Simulation summary

complex between the products YCl2I and HCl of the gas-phase YCl3 + HI protolysis, 2S+1 = 1 | ωB97X-D3(BJ) | Y-Cl distance (bond that the reaction breaks) 2.76 Å | Y-Cl Mayer bond order (bond that the reaction breaks) 0.39 | H-I distance (bond that the reaction breaks) 2.57 Å | H-I Mayer bond order (bond that the reaction breaks) 0.11 | Y-I distance (bond that the reaction forms) 2.82 Å | Y-I Mayer bond order (bond that the reaction forms) 0.88